gas-phase dissociative electron attachment e⁻ + InH2(OSiMe3) → InH2⁻ + OSiMe3; PBE0-D3(BJ)//ωB97X-D3(BJ) (remark: not checked against measurements); thermochemical threshold energy at 0 K 2.62 eV
free-standing HfO₂ slab (parent phase: polar orthorhombic Pca21, orientation: (110), cation layers: 8), polar axis [001], F-substituted surfaces, 2 O per 36 Å² on each face exchanged for 2 F apiece; one-shot HSE06 on r2SCAN+rVV10 orbitals and geometries (remark: not checked against measurements; the k-mesh can miss a band edge); ionisation energy (mean of both faces) 10.52 eV; electron affinity (mean of both faces) 4.17 eV; theoretical band gap (counting any surface states) 6.35 eV
amorphous Ga2O3, O atom (neighbours Ga at 1.83 Å (which has 4 O), Ga at 1.99 Å (5 O), Ga at 2.09 Å (5 O), Ga at 2.09 Å (5 O)), defect-free, quenched sample 3, 1 eV broadening, energy scale calibrated to ZnO's measured peak; r2SCAN with half a core hole (remark: not checked against measurements; a learned potential made the glass); peak cross-section of the O K-edge absorption (1st of 2 peaks) 1.24 Mb; peak cross-section of the O K-edge absorption (2nd of 2 peaks) 1.08 Mb
bare Ru(0001), C atom (bonded to 3 H and N; one of 4 alike) of intact adsorbed SiMe2(NMe2)2, coverage 0.99 per nm²; RPBE ΔSCF on r2SCAN+rVV10 geometries (remark: not checked against measurements); core-level C 1s binding-energy shift (relative to C bonded to 3 H and N in gaseous SiMe2(NMe2)2, after adding the adsorbate-free surface's work function) -0.37 eV
4H-silicon carbide, As replacing Si neighboring interstitial O (As(Si)–Oᵢ), 4H polytype, charge 0, spin 1/2, on the quasi-cubic site of Si, about C1 symmetry, nucleus: Si with 4 C at 1.88 to 1.89 Å, 2.73 Å from the atom with the most spin; HSE06 hybrid DFT (remark: this charge is never the stable one; probably depends on the cell's size; rough, as it's sensitive to the k-mesh; the isotropic part lacks core polarization); isotropic ²⁹Si hyperfine coupling a -26.3 MHz; axial ²⁹Si hyperfine coupling b (A∥ = a + 2b) -1.84 MHz
Ge–Os pair (neutral atoms, isolated), lowest state found, E(AB) − E(A) − E(B); scalar-relativistic r2SCAN (remark: not checked against measurements); interaction energy (0.8 Å apart) 482.0 eV; interaction energy (0.9 Å apart) 292.4 eV
the aqueous half-reaction [Ru(C2H8N2)(H2O)4]³⁺ + e⁻ ⇌ [Ru(C2H8N2)(H2O)4]²⁺, ligand, in any protonation state: ethylenediamine; PBE0-D3(BJ)/SMD//B3LYP-D4 with no outer waters and a literature proton hydration energy (remark: the same calculation in ωB97M-V/SMD missed its lab check; the method's mean absolute error on like measurements is 0.38 V); standard reduction potential vs SHE 0.44 V
interstitial O in amorphous In-Zn oxide (In:Zn = 1:5), at a site where it rests at charge 0 as a peroxide ion, with O bonded to Zn at 1.96 Å, Zn at 2.01 Å, Zn at 2.17 Å, and O bonded to Zn at 2.05 Å, In at 2.20 Å; HSE06 (relaxed in HSE06) (remark: a learned potential made the glass; not checked against measurements, and a related check on crystals missed; one site in one model; a lower form of another sort isn't counted); transition level below conduction band (0/-1) 0.19 eV; transition level below conduction band (-1/-2) 1.02 eV; transition level above valence band (0/-1) 1.83 eV; transition level above valence band (-1/-2) 0.99 eV
an O vacancy with added 2 F near the interface of amorphous Al2O3 on amorphous InGaZnO4, 0.2 Å into the amorphous InGaZnO4 from interface 1; r2SCAN meta-GGA (remark: one site in one model; a lower structure may be missing; not checked against measurements); binding energy (positive if bound) relative to 2 separate atoms of interstitial F 6.3 Å into the amorphous InGaZnO4 (Fermi level at the VBM of amorphous InGaZnO4) -0.02 eV; binding energy (positive if bound) relative to 2 separate atoms of interstitial F 6.3 Å into the amorphous InGaZnO4 (Fermi level at mid-gap of amorphous InGaZnO4) 1.42 eV
cleavage of the Ga–As bond by aqueous OH⁻ in the Ga(OH)₂(H₂O)-AsH₂ cluster model of GaAs, no further explicit waters, etchant at 1 mol/L, hydrolysis; LC-ωPBE-D3(BJ)/SMD//B3LYP-D4 (remark: this method missed its lab check; the metal has fewer neighbors than in many solids, so may react far more easily than its film; the metal may hold too few waters; with so few waters the separated reactants lie too high, so the etchant seems too reactive; ωB97M-V's barriers on metals are below measured ones); Gibbs energy barrier at 25 °C (largest rise from the reactants or any minimum reached first) 93.6 kJ/mol; log10 of the Eyring rate per bond in s⁻¹ (25 °C, 1 mol/L of etchant) -3.6
(100) facet of HfF₄, reaction Hf* + 4 F* + HNMe2(g) → Hf vacancy + HfF3(NMe2)(g) + HF(g) at a top Hf atom (originally bonded to 6 F), surface area of 1.52 nm² per cell; ωB97M-V//r2SCAN+rVV10 (remark: r2SCAN+rVV10 missed its lab check on which materials etch); overall reaction energy per atom removed 4.78 eV
fragmentation of an isolated RuCl(CO)₄ molecule into RuCl(CO)₃⁻ and CO upon electron attachment; ωB97M-V//ωB97X-D3(BJ) (remark: not checked against measurements); thermochemical threshold energy at 0 K -1.67 eV
scandium trialuminide [Pm3̄m, cubic], interstitial H (Hᵢ), lowest-energy site, H coordinated by 2 Al and 2 Sc; r2SCAN meta-GGA; vibrational energy ħω of H in the fixed host (lowest of three modes) 87 meV; vibrational energy ħω of H in the fixed host (middle of three modes) 124 meV; vibrational energy ħω of H in the fixed host (highest of three modes) 141 meV
In–Sb pair (neutral atoms, isolated), lowest electronic state found, positive when Sb carries the partial positive charge; scalar-relativistic r2SCAN; dipole moment (0.8 Å apart) 0.27 D; dipole moment (0.9 Å apart) -0.01 D; dipole moment (1 Å apart) 0.56 D; dipole moment (1.1 Å apart) 0.28 D; dipole moment (1.2 Å apart) -0.11 D; dipole moment (1.3 Å apart) -0.46 D
SF₆ adsorbed on Si(100)-(2×1) with one OH and one H per dimer, all OH on the same side of the row, coverage 0.85 × 10¹⁴ cm⁻², molecular state; HSE06-D3//r2SCAN+rVV10 (remark: not checked against measurements; at best metastable, as a reacted form is lower in r2SCAN+rVV10); adsorption energy (negative if bound) -0.22 eV
amorphous WO3 with 4.1 OH per nm² (a model of tungsten's native oxide), carrying the product of O-H* + MoO2Cl2 → O-MoO2Cl* + HCl, reaction MoO2Cl* + H2 → (MoO2Cl·H2)* (with its H-H bond parted), surface cell area 1.46 nm², p = 10 Pa; transition-state theory on rev-vdW-DF2//r2SCAN+rVV10 (remark: not checked against measurements; a spin crossing wasn't calculated; one patch of a glass that a learned potential made; the path was followed in a higher electronic state; the precursor's own reaction is doubtful; with estimated vibrations); log10 of the rate constant of the reaction from the adsorbed state in s⁻¹ (250 °C) -6.3
quartz (silicon dioxide) [P3₂21, trigonal], Cu replacing Si (Cu(Si)), ground-state structure at each charge state q; r2SCAN meta-GGA (remark: the supercell may bias an open shell's anisotropy; not checked against measurements); lowest principal value of the elastic dipole (positive if it expands the crystal) (charge -2, Fermi level at the valence band top) 0.5 eV; middle principal value of the elastic dipole (positive if it expands the crystal) (charge -2, Fermi level at the valence band top) 1.3 eV; highest principal value of the elastic dipole (positive if it expands the crystal) (charge -2, Fermi level at the valence band top) 6.6 eV
second intermediate in the aqueous cleavage of the Si-O bond of SiF3-OSi(NH2)3 (a cluster model of silicon oxynitride) by HF with H3O⁺, 3 further explicit waters, etchant at 1 mol/L, its parts already together, associative path; at this point: adduct; B3LYP-D4/C-PCM; Si-O distance (bond to the leaving group) 1.753 Å
the reaction AlH(CH3)Cl* → AlHCl* + CH3* on Al/Rh-terminated RhAl(110); harmonic transition-state theory on optB88-vdW//rev-vdW-DF2 (remark: the same calculation in rev-vdW-DF2 missed its lab check on barriers); log10 of the forward rate constant in s⁻¹ (200 °C) 5.3; log10 of the forward rate constant in s⁻¹ (300 °C) 6.5; log10 of the forward rate constant in s⁻¹ (400 °C) 7.4; log10 of the reaction probability per collision from the gas (300 °C) 0.0
gas-phase reaction Pt(C5Me5)Me3 → PtMe3 + C5Me5; ωB97M-V//PBE0-D3(BJ) (remark: not checked against measurements); bond dissociation enthalpy at 298 K 314.5 kJ/mol; Gibbs energy of reaction at 298 K and 1 bar 247 kJ/mol; Gibbs energy of reaction at 500 K and 1 bar 200 kJ/mol; Gibbs energy of reaction at 700 K and 1 bar 155 kJ/mol
elementary step CH₂NCH₂* + * → CH₂NCH* + H* on tetragonal WSi₂(112) with Si termination; harmonic transition-state theory on RPBE//rev-vdW-DF2; log10 of the forward rate constant in s⁻¹ (200 °C) 0.9; log10 of the forward rate constant in s⁻¹ (300 °C) 3.0; log10 of the forward rate constant in s⁻¹ (400 °C) 4.5; log10 of the backward rate constant in s⁻¹ (300 °C, per site at unit coverages) 4.7
gas-phase dissociative electron attachment e⁻ + InMe3(SMe2) → InMe2(SMe2)⁻ (as loosely held pieces) + CH3; r2SCAN-D4//ωB97X-D3(BJ) (remark: not checked against measurements); thermochemical threshold energy at 0 K 1.57 eV
trigonal tellurium, substitutional Sb (Sb(Te)); HSE06 hybrid DFT; distance from the Sb atom to its nearest neighbour, Te (charge -1) 2.84 Å; displacement of the Sb atom from the lattice site (charge -1) 0.16 Å
corundum (aluminum oxide), Cr replacing Al (Cr(Al)), ground-state structure at each charge state q; r2SCAN meta-GGA (remark: not checked against measurements); transition level above valence band (+1/0) 1.09 eV; pressure coefficient of the transition level's height above the valence band (+1/0) 6 meV/GPa; pressure coefficient of the transition level's depth below the conduction band (+1/0) 44 meV/GPa